Calculated properties

* C2H5 adsorbed on Ni/Si-terminated NiSi(111): rev-vdW-DF2 shortest bond from adsorbate C to surface Si 1.91 Å, C-H bond length within the adsorbate 1.10 Å, C-C bond length within the adsorbate 1.53 Å
* CH3C(CH2)NH on Si-terminated NiSi2(111): rev-vdW-DF2 shortest bond from adsorbate C to surface Si 2.09 Å, shortest bond from adsorbate N to surface Si 1.86 Å, longest C-C bond length within the adsorbate 1.49 Å, C-N bond length within the adsorbate 1.34 Å
* adsorbed CH3CH2CH2 on the Mo–Si-terminated t-MoSi2(110) surface (t = tetragonal): rev-vdW-DF2 shortest bond from adsorbate C to surface Si 1.95 Å, shortest bond from adsorbate H to surface Mo 2.06 Å, longest C-C bond length within the adsorbate 1.53 Å
* CH3CHCH on Si-terminated CoSi2(111): rev-vdW-DF2 shortest bond from adsorbate C to surface Si 1.85 Å, shortest bond from adsorbate C to surface Co 2.04 Å, C-H bond length within the adsorbate 1.10 Å, longest C-C bond length within the adsorbate 1.51 Å
* C2H5 on Si-terminated C54-TiSi2(111): rev-vdW-DF2 shortest bond from adsorbate C to surface Si 1.92 Å, longest C-H bond length within the adsorbate 1.13 Å, C-C bond length within the adsorbate 1.53 Å
* CCHCHCHCHC/TiSi(210) adsorption system (Si-terminated surface, crystal axes chosen so that b < c < a): rev-vdW-DF2 shortest bond from adsorbate C to surface Si 1.88 Å, shortest bond from adsorbate C to surface Ti 2.01 Å, longest C-C bond length within the adsorbate 1.44 Å
* CH3CH adsorbed on Si-terminated HfSi(210) (axes b < c < a): rev-vdW-DF2 shortest bond from adsorbate C to surface Si 1.91 Å, shortest bond from adsorbate C to surface Hf 2.33 Å, shortest bond from adsorbate H to surface Hf 2.17 Å, longest C-H bond length within the adsorbate 1.14 Å, C-C bond length within the adsorbate 1.52 Å
* CH3C(CH)NCCH on the Co/Si-terminated (100) surface of CoSi: rev-vdW-DF2 shortest bond from adsorbate C to surface Si 1.88 Å, shortest bond from adsorbate C to surface Co 1.90 Å, longest C-C bond length within the adsorbate 1.51 Å, longest C-N bond length within the adsorbate 1.32 Å